Calculated properties

1. NNiZr3 (space group Cmcm): r2SCAN formation energy -1.06 eV/atom
2. Cu2MgSc (space group Fm-3m): rSCAN formation energy -0.20 eV/atom
3. BaB2PbO6 (space group R-3): r²SCAN+rVV10 formation energy -2.37 eV/atom
4. GeSiSn (space group P-3m1): r2SCAN formation energy 0.10 eV/atom